Calculated properties

| Compound | Space group | System | Functional | Remark | Work function [eV] |
|---|---|---|---|---|---|
| hexagonal Al3 Ir1 Ni2 Y3 | P-62m | (10-10) surface, thickness t = 6.0 Å | BLYP | - | 2.06 |
| Sc4AsTe3 | I4/mmm | (100) surface, 5.7 Å film | DFT-HSE06 | - | 3.43 |
| TaNb4 | I4/m | (001) surface, 9.8 Å film | r2SCAN+D3(BJ)-ATM | - | 3.55 |
| cubic Au1 Hf4 S8 | F-43m | (001) surface, thickness t = 15.6 Å | DFT-r2SCAN | - | 4.44 |
| V2Se | P4/nmm | sheet, 1 layer | TM | - | 3.98 |
| hexagonal Co3 Ni1 | P6_3/mmc | (0001) surface, thickness t = 7.9 Å | DFT-HSE06 | doubtful: the cells may be in different spin or electronic states, so their differences needn't come from the stated change | 4.45 |
| tetragonal Ba3 La1 Mg4 | P4/mmm | (110) surface, thickness t = 14.6 Å | optB88-vdW | - | 1.44 |
| TiTa6Nb2 | P-3m1 | (10-10) surface, 8.0 Å film | DFT-HSE06 | - | 3.83 |
| tetragonal Pu1 Ru2 Si2 | I4/mmm | (100) surface, thickness t = 4.1 Å | DFT-r2SCAN | - | 4.40 |
| Au2 La1 | - | (110) slab, approximately 8 Å thick, with Ag on the outermost Au sites | BLYP | - | 2.69 |
| tetragonal Ba8 Ca1 | I4/mmm | (101) surface, thickness t = 11.2 Å | DFT-PBEsol | - | 2.33 |
| tetragonal Cu2 Ti3 | I4/mmm | (110) surface, thickness t = 6.5 Å | DFT (LDA) | - | 4.43 |